DFT results

Q: What does DFT (PBEsol) give for orthorhombic CoNi2Si6 [Immm] (under 10 GPa pressure)?
A: The density of states within about 0.2 eV of the Fermi level is 0.124 states/eV per atom.